We ran r²SCAN+rVV10 on the band of the O-H stretch of weakly hydrogen-bonded OH bonded to Si (the higher in wavenumber of 2 such; 3 modes per cell) at the reacting site before the step O-H* + HfCl4 → O-HfCl3* + HCl on α-cristobalite SiO2(101) surface with 4.9 single silanol groups per nm² (cell covering 1.6 square nanometres) and found that its mean bond distance of the stretching bonds is 0.964 Å, its Cartesian IFC between the bonded atoms in the bond direction is 48.9 eV/Å² and its d(H···O) is 2.55 Å. We ran DD-PBE0 on HSE06 geometries on niobium replacing hafnium paired with tin replacing hafnium (NbHf–SnHf) in baddeleyite-type hafnia (charge -2, spin 1/2, about C1 symmetry, nucleus: Nb with 7 O at 1.95 to 2.28 Å, part of the defect and with the most spin) (remark: transition-metal guests' couplings missed their lab check; much of the isotropic part may be the PAW potential's error; the PAW potential put a test molecule's isotropic part far off; the orbital term is left out, and may be large) and found that its ⁹³Nb isotropic hyperfine coupling constant is -257 MHz. We ran detailed balance with unit sticking on optB88-vdW//rev-vdW-DF2 on H2O adsorbed on the Si/Ti-terminated Ti5Si3(0001) surface (remark: the same calculation in rev-vdW-DF2 missed its lab check on binding energies; the program warned about an electronic state) and found that its log₁₀ of the desorption rate coefficient in s⁻¹ at 200 °C is 6.3, its log₁₀ of the desorption rate coefficient in s⁻¹ at 300 °C is 7.8 and its log₁₀ of the desorption rate coefficient in s⁻¹ at 400 °C is 8.8. When potassium replacing aluminum (KAl) in ordered In0.75Al0.25As (P-43m, no. 215) (chemically ordered alloy, elemental reservoirs (Δμi = 0 for all species)) is calculated with HSE06 (remark: not checked against measurements), the defect formation energy at mid-gap is 3.33 eV, the thermodynamically stable charge state at EF = E_VBM + Eg/2 is 0.00 e, the charge-state +1 formation energy (EF at the VB maximum) is 3.22 eV, the charge-state 0 formation energy (EF at the VB maximum) is 3.33 eV, the charge-state -1 formation energy (EF at the VB maximum) is 3.85 eV and the charge-state -2 formation energy (EF at the VB maximum) is 4.48 eV. We ran r²SCAN on HSE06 geometries on Al on Si's site next to Al on Si's site in Si2N2O (Cmc21) (charge 0, spin 1, about C1 symmetry) and found that its combined contribution of all aluminum atoms to the net spin magnetisation is -0.01 electrons, its combined contribution of all nitrogen atoms to the net spin magnetisation is 1.86 electrons, its combined contribution of all oxygen atoms to the net spin magnetisation is 0.17 electrons and its combined contribution of all silicon atoms to the net spin magnetisation is -0.01 electrons. When the reaction Nb-O + CH3OH → Nb-OCH3 + H-O of one molecule with one Nb-O bond in amorphous-phase Nb2O5 (one scissile bond of 3.39 Å selected for a low-lying transition state, with 5 O around the target Nb and 2 Nb around the leaving O, whose other bonds are at 113° and 134° to it) is calculated with r²SCAN+rVV10 (remark: barely checked against measurements; a learned potential made the glass; other bonds change too; probably about 0.2 eV too low, to judge by coupled cluster on molecules; the search is unsure in glasses with a metal; the attacked bond doesn't fully break; counted from a lower form of the glass), the E(TS) − E(free molecule) − E(empty glass) is -0.52 eV. When C on the O site near the a-SiO2/a-InGaZnO4 heterointerface (interface model 2) (d_int = 3.4 Å (in a-InGaZnO4, from interface #2)) is calculated with r²SCAN (remark: one site in one model; one charge is only metastable; includes a wider rearrangement of the stack; its depth differs with its charge; the same calculation in HSE06 missed its lab check), the trap energy ET − EV for the +4/+3 transition, with respect to the a-InGaZnO4 valence band is 2.83 eV. We ran r²SCAN on r²SCAN+rVV10 geometries on a Mo atom (in C5MoO5; bonded to 5 C, and to 2 Ta of the surface) of the adsorbed product of the step Mo(CO)6 → Mo(CO)5* + CO* on bare Ta(110) (coverage 0.81 per nm²) (remark: the product may have lower forms) and found that its atoms-in-molecules (AIM) charge on Mo in the ground state is 1.12 e, its final-state partial charge on Mo from Bader analysis, including the charge of the core hole is 0.72 e and its increase in the adsorbate's Bader electron population with the core hole (an overestimate of the charge transfer) is 1.02. When the reaction Hf(N(CH3)2)2(NH2)(Cp)* → Hf(N(CH3)2)(NH2)(Cp)* + N(CH3)2* on Hf/N-terminated HfN(100) is calculated with rev-vdW-DF2, the Hf-N bond length in the transition state (breaking bond) is 3.58 Å, the modulus of the imaginary harmonic frequency of the transition structure on a rigid slab is 113 cm^-1, the net atomic Bader charges summed over the adsorbate in the transition state is -0.96 e and the E_ZPE(TS) − E_ZPE(IS) is -0.08 eV. When cleavage fracture on a (100) plane decorated with Hf_Ti substitutional defects in titanium mononitride (TiN) (Fm-3m, no. 225) (Hf coverage 2.79 nm⁻², i.e. 1 per 4 surface primitive cells, neutral supercell, 2.12 Å interplanar spacing at the cut, both fracture faces terminated by Ti and N) is calculated with r²SCAN+rVV10 on r²SCAN geometries (remark: not checked against measurements), the change in rigid work of separation per Hf atom relative to the pure crystal is -0.42 eV, the peak cohesive stress in unrelaxed cleavage, approximated by the stress at r2SCAN's peak-stress opening is 32.2 GPa and the peak traction change Δσ_max/σ_max,0 relative to the pure crystal (estimated at the r²SCAN peak opening) is -5.3 %. We ran HSE06 on r²SCAN geometries on an O atom (bonded to 3 In and 1 Ga; 3.55 Å from the defect) at an O vacancy holding one H (charge -1; as H on metal; the missing O was bonded to 4 In; nearest metals In at 2.0 Å, In at 2.2 Å, In at 2.4 Å, In at 2.6 Å and Ga at 3.4 Å) in amorphous In-Ga oxide (In:Ga = 2:1) (remark: such values missed their lab check; a learned potential made the glass; it may ionize in a larger cell; metals trap two of the electrons, and in HSE06 such forms are almost never as stable as charge +1; includes a lasting rearrangement of the glass) and found that its ¹⁷O quadrupole coupling constant (C_Q) is 2.52 MHz. We ran r²SCAN on an O atom (bonded to 2 Ga and 2 Zn; to 1 In, 1 Ga and 2 Zn without the defect; 2.49 Å from the defect) at an O vacancy (charge 0; the missing O was bonded to 2 Ga and 1 Zn; nearest metals Ga at 1.3 Å, Zn at 1.9 Å, Ga at 2.7 Å, Zn at 2.8 Å and In at 3.4 Å) in amorphous In-Ga-Zn oxide (In:Ga:Zn = 2:1:2) (remark: not checked against measurements; a learned potential made the glass; includes a lasting rearrangement of the glass; with the core hole its sign may differ) and found that its ΔEB(O 1s, initial state) with respect to the pristine-film O average is 0.57 eV and its initial-state O 1s core-level binding energy shift relative to the same atom in the defect-free structure is 0.36 eV.